First-principles data

| crystal | system | theory | remark | longest C-C bond length within the adsorbate [Å] | longest C-O bond length within the adsorbate [Å] |
|---|---|---|---|---|---|
| Ru(Me-amd)2(CO)2 adsorbed on Al-terminated RuAl(100) precovered with 22.3 Ru per nm² | 1.61 nm² cell, Me-amd: N,N'-dimethylacetamidinate | rev-vdW-DF2 | an adsorbed state may be short-lived; the search may have missed a lower arrangement of the layer | 1.52 | 1.21 |